Simulation summary

r²SCAN run on ScHfGaGe3 (space group Amm2) finished: cell volume per atom = 17.9 Å^3/atom
r²SCAN run on Zr3InC2 MAX phase finished: cell volume per atom = 16.6 Å^3/atom